Computed values

LAK on r²SCAN geometries gives an In atom (bonded to 6 O at 2.11 to 2.27 Å) in amorphous mixed oxide of indium, gallium and zinc in the atomic proportions 1:2:1 (pristine, quenched model 7) (remark: such values missed their lab check, which had only other elements; a learned potential made the glass) a ¹¹⁵In nuclear quadrupole coupling constant (C_Q) of -124 MHz.